Calculated properties

Within r2SCAN meta-GGA, a (112) slab of In4PtY (No. 63) is found to have an E_surf of 0.75 J/m^2.
Within r2SCAN meta-GGA, the (110) surface of Y3WO7 (C2221) is found to have an E_surf of 1.13 J/m^2.
A (110) slab of Sc5Se4 (No. 87) was studied in r2SCAN meta-GGA, where its E_surf equals 0.51 J/m^2.
Within DFT (PBEsol), the (112) surface of chalcopyrite ZnGeSb2 (I-42d) is found to have an E_surf of 0.57 J/m^2.
A (110) slab of AuSrBaSi3 (No. 69) was studied in r2SCAN meta-GGA, where its E_surf equals 0.80 J/m^2.
A (11-20) slab of Zn2CaF6 (No. 162) was studied in r2SCAN+rVV10, where its E_surf equals 0.78 J/m^2.
Within r2SCAN+rVV10, a (100) slab of polar orthorhombic hafnia (No. 29) is found to have an E_surf of 1.99 J/m^2.
A (100) slab of Nb4BaO6 (No. 123) was studied in r2SCAN meta-GGA, where its E_surf equals 1.42 J/m^2.
A (111) slab of Fe4NaSb12 skutterudite was studied in r2SCAN meta-GGA, where its E_surf equals 0.82 J/m^2.
The (111) surface of Al (Fm-3m) was studied in r2SCAN meta-GGA, where its E_surf equals 0.94 J/m^2. In experiments on Al (fcc, Fm-3m), the mean surface energy is 1.1 J/m².
A (110) slab of stannite InZn2CuSe4 was studied in r2SCAN meta-GGA, where its E_surf equals 0.42 J/m^2.
Within r2SCAN+rVV10, a (11-23) slab of RuTa8 (No. 148) is found to have an E_surf of 2.97 J/m^2.